DFT results

DFT-HSE06 predicts that MgHgS2 (space group Pmc21) has a calculated lowest direct band-gap energy E_dir of 2.221 eV. r2SCAN+SOC gives a neutral Al vacancy (site 2 of 3) in tetragonal Zr2NiAl8 (space group P4/mmm) (simulation box of 33 atoms) a N(E) within ~0.4 eV of EF of 0.323 states/eV per atom. DFT-PBEsol predicts that a neutral Br vacancy (site 1 of 2) in KNaSr2Br6 (space group R3) (30-atom cell) has a total magnetic moment per cell of 1 μB and a largest atomic spin magnetic moment of 0.053 μB. optPBE-vdW gives Cd5HgS3TeSe2 (space group Cm) (remark: doubtful: it includes the strain energy of another functional's geometry) a ΔHf of -0.52 eV per atom. BLYP gives neutral interstitial Se in hexagonal Zr5Sb3Se (space group P6_3/mcm) (simulation box of 36 atoms) a N(E) within ~0.4 eV of EF of 0.592 states/eV per atom. rev-vdW-DF2 gives orthorhombic ordered Bi2Te1.5S1.5 (space group Pmn2_1) an energy of mixing ΔE_mix (reference states: Bi2S3 and Bi2Te3, both in space group Pnma) of 53.11 meV atom⁻¹. DFT-HSE06 gives tetragonal Sr2MnO3F (space group P4/nmm) (remark: not the ground state) a largest atomic spin magnetic moment of 3.404 μB. PET-OMat-S (machine-learned potential) gives tetragonal FePd3 (space group I4/mmm) (remark: without LO-TO splitting) a maximum zone-center phonon frequency (no LO-TO splitting) of 205 1/cm. DFT (LDA) predicts that Sb substituting for Ge (site 4 of 4) in Si5CGe4 (space group P1) (1 in 12) has a N(E) within ~0.4 eV of EF of 0.115 states/eV per atom. DFT-r2SCAN predicts that the (100) surface of Mg5La2Sc (space group I4/mmm) (5.0 Å film) (remark: doubtful: the cells may differ in a second way, such as a distortion that only some of them made, so their differences needn't come from the stated change) has a N(E) within ~0.2 eV of EF of 0.736 states/eV per atom. DFT-PBEsol gives LaYLu2O6 (space group Pmn21) an average nearest-neighbor distance around Y (CN = 8) of 2.537 Å. DFT (LDA) predicts that orthorhombic Pd7Ag5 (space group Pmm2) has a N(E) within ~0.4 eV of EF of 0.868 states/eV per atom. DFT-PBEsol predicts that the (11-20) surface of MgHg3S3Se (space group R3m) (6.3 Å film) has an E_surf of 0.33 J/m2. AM05 gives a Bi-for-Mg substitution in cubic ordered Mg0.75Hg0.25S (space group P-43m) (1 of 12 replaced) (remark: doubtful: it includes the strain energy of another functional's geometry) a ΔE_sub of 3.88 eV. SevenNet-l3i5 (machine-learned potential) predicts that the (1 1 0) facet of cubic Rb2NaNiF6 (space group Fm-3m) (t_film = 11.8 Å) has an E_surf of 0.36 J/m2. DFT-PBEsol gives a Ca-for-Sr substitution (18-fold site) in rhombohedral Sr5InAl8 (space group R-3m) (1 of 20 replaced) a N(E) within ~0.4 eV of EF of 0.466 states/eV per atom. DFT (LDA) gives the (10-10) facet of hexagonal Zr3NiCu2Al3 (space group P-62m) (t_film = 5.6 Å) a N(E) within ~0.2 eV of EF of 1.064 states/eV per atom. DFT (LDA) gives neutral interstitial Ti in trigonal HfTiN (space group P3m1) (simulation box of 27 atoms) a N(E) within ~0.4 eV of EF of 0.596 states/eV per atom. DFT-r2SCAN predicts that the (10-10) surface of Cu5Si (space group P-62m) (11.4 Å film) has a N(E) within ~0.2 eV of EF of 0.362 states/eV per atom. DFT-HSE06 predicts that the (10-10) facet of rhombohedral Sc4PtNi2Au (space group R-3m) (t_film = 5.3 Å) has a N(E) within ~0.2 eV of EF of 0.571 states/eV per atom. DFT-r2SCAN gives In substituting for Pb in Tl2Pb2Se3 (space group P-1) (1 in 8) (remark: doubtful) a total magnetic moment per cell of 0.999 μB. BEEF-vdW predicts that the (0 0 1) facet of monoclinic Ti2TaNb8 (space group C2/m) (t_film = 12.3 Å) has a vacuum work function of 3.88 eV. DFT-PBEsol gives the (1 0 1) facet of tetragonal Y4ScAg5 (space group P4/mmm) (t_film = 10.3 Å) a N(E) within ~0.2 eV of EF of 0.915 states/eV per atom. DFT-HSE06 predicts that Eu2Ca4Sn5Pb3 (space group C2) has a N(E) within ~0.4 eV of EF of 0.372 states/eV per atom, a spin polarisation near the Fermi level of 1.58 % and a largest atomic spin magnetic moment of 7.005 μB.